When monoclinic tin hypothiodiphosphate (Sn₂P₂S₆) in P2₁/c is calculated with perturbation theory (r2SCAN), the AMSET input high-frequency relative permittivity is 7.8.
When cubic LaCu₂In in Fm3̄m is calculated with r2SCAN meta-GGA, the calculated density is 7.86 g/cc, the ΔE vs. competing phases is 68 meV atom⁻¹, the energy of cohesion is 3.82 eV atom⁻¹ and the total DOS at the Fermi energy is 0.35 per eV per atom.
We ran r2SCAN meta-GGA on SrV2O5 in Pmmn and found that its MFP below which phonons contribute 50% of κ_lat at 300 K (r²SCAN, BTE) is 27.4 nm and its 4-phonon to total scattering rate ratio for heat-carrying modes (phonon BTE, r2SCAN, 300 K) is 5.4 %.
We ran r2SCAN meta-GGA on RhSbAs in P21/c and found that its lattice thermal conductivity along the a axis at 300 K from the Boltzmann transport equation with r2SCAN is 20.11 W m-1 K-1, its BTE-calculated b-direction phonon thermal conductivity κph at 300 K in r2SCAN is 21.64 W m-1 K-1, its c-axis lattice thermal conductivity at 300 K from the Boltzmann transport equation with r2SCAN is 21.41 W m-1 K-1, its MFP below which phonons contribute 50% of κ_lat at 300 K (r²SCAN, BTE) is 87.1 nm, its isotopically pure average lattice thermal conductivity at 300 K (r2SCAN, BTE) is 20.81 W m-1 K-1 and its 4-phonon to total scattering rate ratio for heat-carrying modes (phonon BTE, r2SCAN, 300 K) is 3.9 %.
When monoclinic Sc₄SbS₂ in C2/m is calculated with r2SCAN meta-GGA, the heat of formation is -1.4 eV atom⁻¹.
We ran Boltzmann equation in r2SCAN+rVV10, with Se's mass set to 32.1 on triclinic As₂OSe₂ in P1̄ (temperature: 300, mass of: Se, mass: 32.1) and found that its κl,avg (300 K, BTE, r2SCAN, mass of one element modified) is 1.58 W m-1 K-1, its lattice thermal conductivity along the most conductive direction at 300 K (BTE, r2SCAN, atomic mass of one element changed) is 2.34 W m-1 K-1, its lowest directional κL at 300 K (r2SCAN, phonon BTE, mass of one element altered) is 0.93 W m-1 K-1, its κ_lat anisotropy ratio (max/min) at 300 K from the r2SCAN phonon BTE with mass substitution on a single element is 2.50, its mean phonon thermal conductivity of the isotopically pure crystal at 300 K from the Boltzmann transport equation in r2SCAN, with the mass of one element altered is 1.59 W m-1 K-1 and its mean phonon Γ/ω at 300 K (r2SCAN BTE, atomic mass of one species altered) is 2.40 %.
When a (0 1 0)-oriented surface of orthorhombic lutetium sesquitelluride (Lu₂Te₃) in Fddd is calculated with r2SCAN meta-GGA, the E_surf is 0.4 J m-2.
We ran r2SCAN meta-GGA on tetragonal TaRu₂ in I4/mmm and found that its incompressibility is 260 GPa.
When monoclinic Lu₂HgO₄ in C2/m (temperature: 300, grain: 20, mass of: Hg, mass: 24.0) is calculated with Boltzmann equation in the hybrid HSE06, with Hg's mass set to 24, the direction-averaged lattice thermal conductivity κ_lat at 300 K from the HSE06 phonon BTE with one element's atomic mass altered is 3.38 W m-1 K-1, the κL along the highest-κL direction with one element's mass modified (BTE, HSE06, 300 K) is 3.86 W m-1 K-1, the smallest eigenvalue of κ_lat (HSE06, phonon BTE, T = 300 K, one element's mass altered) is 2.80 W m-1 K-1, the ratio of maximum to minimum directional lattice thermal conductivity at 300 K from the Boltzmann transport equation with HSE06 and a modified atomic mass for one element is 1.38, the average isotopically pure lattice thermal conductivity at 300 K (BTE, HSE06, atomic mass of one element changed) is 3.38 W m-1 K-1 and the HSE06-BTE average phonon linewidth normalized by frequency at 300 K with mass substitution on one element is 3.24 %.
We ran Meep, on r2SCAN on Gd4SiS3 in R-3m and found that its wire-grid polarizer extinction ratio at 193 nm is 31.0 dB and its 193 nm transmittance as a wire-grid polarizer is 27 %.
We ran r2SCAN meta-GGA on a (112̄4)-oriented surface of hexagonal chromium monoarsenide (CrAs) in P6₃/mmc and found that its E_surf is 1.3 J m-2.
When tetragonal Mg₄Hg₃Ga in P4/mmm is calculated with r2SCAN+rVV10, the calculated density is 8.05 g/cc, the ΔE vs. competing phases is 18 meV atom⁻¹, the energy of cohesion is 1.77 eV atom⁻¹ and the total DOS at the Fermi energy is 0.30 per eV per atom.